* monoclinic Sc2S3 (C2/c, monoclinic): DFT-HSE06 theoretical Eg 1.93 eV; vs experiment: Sc2S3 (Fddd): band gap = 2.8 eV
* orthorhombic TaRh2B4 (Immm, orthorhombic), +1.5% [001] uniaxial strain, lateral dimensions fixed: r²SCAN+D3(BJ)+SOC theoretical Eg 0.00 eV
* orthorhombic TiMoGe2Si2 (Amm2, orthorhombic), +2% [001] uniaxial strain, lateral dimensions fixed: DFT-PBEsol theoretical Eg 0.00 eV
* hexagonal NbMo3Se8 (P-6m2, hexagonal): DFT (LDA) theoretical Eg 0.00 eV